* clean NiSi(010) slab (Miller indices referred to the Pnma cell with b shortest), surface Ni atom (bonded to 4 Si, and to Cl of the adsorbate; 0.2 Å above the adsorbate-free surface's top heavy atom) beside intact adsorbed GaCl3, coverage 0.89 per nm²: r²SCAN+rVV10 (remark: the thin slab distorts; the surface is metastable, as it has a lower form; partly dissociated, with a bond stretched by over 18%; at best metastable, as a reacted form is lower) distance from Ni to its nearest bonded Si neighbour 2.24 angstrom, maximum Ni–Si bond length 2.37 angstrom, substrate–adsorbate bond distance d(Ni–Cl) 2.34 angstrom